First-principles data

triclinic C$_{18}$H$_{20}$N$_2$S$_2$ [P$\bar{1}$] by r2SCAN+rVV10 shifted to the HSE06 gap -> direct optical absorption onset E$_{onset}$ at 1 μm⁻¹ 3.76 eV, calculated absorption onset energy minus bandgap 0.21 eV, direct optical absorption onset E$_{onset}$ at 10 μm⁻¹ 3.81 eV, direct-transition absorption coefficient α(589 nm) 0.00 per μm, theoretical maximum power conversion efficiency of a 0.5 μm thick solar cell from direct absorption 0.3 %
rutile MnF$_2$ by r2SCAN+U shifted to the HSE06 gap -> direct optical absorption onset E$_{onset}$ at 1 μm⁻¹ 5.65 eV, calculated absorption onset energy minus bandgap 0.84 eV, direct optical absorption onset E$_{onset}$ at 10 μm⁻¹ 6.99 eV, direct-transition absorption coefficient α(589 nm) 0.00 per μm, theoretical maximum power conversion efficiency of a 0.5 μm thick solar cell from direct absorption 0.0 %